Calculated properties

ordered In0.375Ga0.125Al0.5Sb0.375As0.625 [#6] was studied in vdW-DF2, where its formation energy referenced to the Pm phases of In3GaAl4Sb8 and In3GaAl4As8 equals 17.36 meV per atom.
Within GGA-PBEsol, ordered In0.375Ga0.125Al0.5Sb0.125As0.875 [#6] is found to have a formation energy referenced to the Pm phases of In3GaAl4Sb8 and In3GaAl4As8 of 20.73 meV per atom.